Calculated properties

According to r2SCAN+U shifted to the HSE06 gap, manganese gallium chromium oxide (Mn<sub>2</sub>GaCr<sub>3</sub>O<sub>8</sub>) in #166 has a refractive index for 589 nm light polarised normal to the c axis of 2.12 and an index of refraction for c-polarized light (589 nm) of 2.11.

At the r2SCAN+rVV10 level, Pb<sub>2</sub>GeS<sub>4</sub> in #14 shows an average Bader charge of Pb of 1.12 e, an average Bader charge of Ge of 1.42 e and an average Bader charge of S of -0.91 e.